Calculated properties

Formula & Space group & Case & Functional & Remark & ΔE^f (q = -2, E_F = E_v, hydrostatic, ΔV/V_0 = -1.5%) [meV] & ΔE^f (q = -2, E_F = E_v, hydrostatic, ΔV/V_0 = +1.5%) [meV] & Change in defect formation energy at -2% biaxial strain in the (001) plane for charge state -2, with the Fermi level at the VBM [meV] & Change in defect formation energy at +2% biaxial strain in the (001) plane for charge state -2, with the Fermi level at the VBM [meV] & Change in defect formation energy at -1% strain under uniaxial stress along [100], charge state -2, Fermi level at the VBM [meV] & Change in defect formation energy at +1% strain under uniaxial stress along [100], charge state -2, Fermi level at the VBM [meV] \\
\hline
InGaZnO4 & P2/m & interstitial O, with its cations ordered, in its lowest form at each charge & hybrid DFT (HSE06) & not checked against measurements & 92 & -100 & 500 & -590 & 59 & -60 \\